Task: estimate the SevenNet-l3i5 (machine-learned potential) result for Mg3In2O6 (#160) (remark: without LO-TO splitting).
Answer: ω_max(Γ) 638 1/cm

Q: What does mBEEF give for CaIn2Sb (#123) (at 1.5 GPa)?
A: The DOS within ~0.2 eV of EF is 0.443 states/eV per atom and the average vF is 7.531 10⁵ m/s.